formula, case, method, remark, thermodynamically stable charge state with the Fermi level at the Ge valence band maximum [e], equilibrium defect charge for the Fermi level at E_C of Ge [e]
V_Ge near the SiO2/Ge(001) interface, "site with 4 bonded Ge neighbours, 2.0 Å into Ge from interface 1", HISS, one site in one model; shallow levels aren't counted, 0.00, -2